First-principles data

We ran r2SCAN with semicore states on an O atom (bonded to 2 In and 2 Zn at 2.04 to 2.19 Å) in amorphous In-Ga-Zn oxide (In:Ga:Zn = 3:1:2) (defect-free, quenched sample 6) (remark: such values missed their lab check; a learned potential made the glass) and found that its ¹⁷O quadrupolar coupling constant C_Q is -3.90 MHz. We ran r2SCAN on ZrN (space group Fm-3m) (in shear on (111) along [11-2], other stresses relaxed) (remark: past the first instability in r2SCAN) and found that its d_min(Zr–N) at peak stress (neighbor pairs of the unstrained lattice) is 2.06 Å and its maximum Zr–N bond length at peak stress (bonds as defined in the unstrained crystal) is 2.70 Å. We ran RPBE//rev-vdW-DF2 on the reaction HCl* + O* → OH* + Cl* on Si-terminated NbSi2(10-12) (remark: the surface itself rearranges) and found that its activation energy relative to the separately adsorbed reactants is 0.25 eV. When dissociative electron capture by ZrCl3(OSiH3) in the gas phase giving ZrCl3 + SiH3O⁻ is calculated with PBE0-D3(BJ)//ωB97X-D3(BJ) (remark: not checked against measurements), the thermochemical onset at 0 K is 2.49 eV. We ran r2SCAN-D4//ωB97X-D3(BJ) on gaseous Au(PF3) (name: (trifluorophosphine)gold) (remark: not checked against measurements) and found that its vertical ionization energy is 7.67 eV, its AIE is 7.39 eV, its E(neutral) − E(anion) with both at the neutral equilibrium geometry is 1.02 eV, its adiabatic electron affinity is 2.10 eV and its VDE of the anion is 2.81 eV. When the N_O defect in a-In-Ga-O (In/Ga = 3/1) (q = 0, bond distances in Å: N-Ga 1.97, N-Ga 1.98, N-In 2.15) is calculated with r2SCAN (remark: a learned potential made the glass), the Bader effective charge of that N is -1.15 e. When HCl precursor or reactant on a fluorinated hexagonal wurtzite ZnO(10-10) surface with 11.9 fluorine atoms per nm² (molecular adsorption, coverage 0.75 nm⁻²) is calculated with r2SCAN+rVV10 (remark: the surface is metastable, as it has a lower form; at best metastable, as a reacted form is lower in r2SCAN+rVV10), the deformation energy of the surface is 0.21 eV, the E_def(adsorbate) is 0.02 eV, the interaction energy of the deformed adsorbate and surface is -0.69 eV, the nonlocal dispersion contribution to the adsorption energy is -0.17 eV, the change in vibrational zero-point energy (ZPE) due to adsorption is 0.06 eV and the highest adsorbate harmonic frequency is 2448 cm^-1. When the hydrogen interstitial (H_i) in trigonal V2N (space group P-31m, no. 162) (alternative low-energy configuration, H coordinated to 6 V and 2 N, 1.96 Å from the closest V site of the defect-free lattice) is calculated with RPBE on rescaled r2SCAN geometries (remark: not checked against measurements), the energy above the r2SCAN ground-state configuration (H coordinated by 6 V and 2 N, ZPE not included) is 0.05 eV. We ran r2SCAN ΔSCF on r2SCAN+rVV10 geometries on a C atom (in C4H10AlO; bonded to 3 H and C; one of 2 alike) of reacted AlMe2(OiPr) (split into C4H10AlO (on Co and Si) and CH3 (on Si)) on bare CoSi2(111), ending in a Si-Co-Si trilayer (coverage 0.91 per nm²) (remark: its lab check passed, but had no case like this; other products may be lower; the hole is probably overscreened in this small cell) and found that its binding energy Eb of the carbon 1s level with respect to the Fermi energy after calibration to one experimental line is 285.16 eV. When an O atom (bonded to 2 In, 1 Ga and 1 Zn; 3.78 Å from the defect) at interstitial H (charge +1; as a hydroxyl; nearest metals Ga at 2.3 Å, Zn at 2.5 Å, In at 2.7 Å, Ga at 2.7 Å and Zn at 2.8 Å) in In-Ga-Zn oxide (amorphous, 2:1:1 metal atomic ratio) is calculated with r2SCAN (remark: such values missed their lab check; a learned potential made the glass), the ¹⁷O quadrupolar coupling constant C_Q is -2.94 MHz and the quadrupole asymmetry parameter η is 0.04. When SiMe3F adsorbed on amorphous SiO2 with 4.1 OH per nm² (molecular adsorption, coverage 0.69 nm⁻²) is calculated with r2SCAN+rVV10 (remark: one small patch, and a learned potential made the glass; the surface is metastable, as it has a lower form), the deformation energy of the surface is 0.04 eV, the E_def(adsorbate) is 0.03 eV, the interaction energy of the deformed adsorbate and surface is -0.92 eV and the nonlocal dispersion contribution to the adsorption energy is -0.38 eV. We ran scalar-relativistic CCSD(T) on an isolated pair of neutral Co and W atoms (lowest electronic state found, head-on collision, by centre-of-mass energy) (remark: not checked against measurements; lacks spin-orbit coupling, which matters here) and found that its internuclear separation at closest approach for E = 1 eV is 1.661 Å, its internuclear separation at closest approach for E = 3 eV is 1.582 Å, its internuclear separation at closest approach for E = 10 eV is 1.435 Å, its internuclear separation at closest approach for E = 30 eV is 1.261 Å and its internuclear separation at closest approach for E = 100 eV is 1.046 Å.